When the (100) surface of MnPdP (P4/nmm) (3.6 Å film) is calculated with hybrid DFT (HSE06), the spin polarization near the Fermi level is 96.99 % and the maximum site-projected spin moment is 4.190 μB.